Computed values

| Compound | Symmetry | System | Theory | Remark | Result |
|---|---|---|---|---|---|
| CH3CH2I on Ir(111) with 11.6 preadsorbed F atoms per nm² | - | 1.03 nm² cell | rev-vdW-DF2 | - | smallest bond length between I of the adsorbate and Ir of the surface 2.73 Å; largest C-H bond length inside the adsorbate 1.11 Å; internal C-C bond length of the adsorbate 1.50 Å; C–I bond distance in the adsorbate 2.27 Å |
| fluorinated m-HfO2(-111), F areal density 18.3 × 10¹⁴ cm⁻² | - | ligand transfer F* + Al(C2H5)3 → C2H5* + AlF(C2H5)2, which hands C2H5 to a top Hf atom (originally bonded to 5 F and 3 O), 1.31 nm² cell | rev-vdW-DF2//r2SCAN+rVV10 | not checked against measurements; the starting site has a lower form; the surface is metastable, as it has a lower form | ΔE_min of the bound states found relative to the separated reactants -1.63 eV; energy of the separated products relative to the most strongly bound state found 1.78 eV |
| cubic C | Fd-3m | B on a lattice site paired with Al on a lattice site, charge +1, spin 1/2, about Cs symmetry, nucleus: C with 4 C at 1.53 to 1.54 Å, 2.37 Å from the atom with the most spin, mean of 2 alike | DD-PBE0 on HSE06 geometries | probably depends on the cell's size | isotropic HFCC for ¹³C 9.30 MHz; b(¹³C) (where A∥ = a + 2b) 4.78 MHz; net unpaired spin inside the atomic Voronoi polyhedron 0.032 electrons |
| tetragonal Zn2SnO4 | P4122 | Ar interstitial | r2SCAN with HSE06 band edges | the carriers may be the host's own; a lower state may be missing; a further charge may be stable | lowest stable charge state 0.00 e |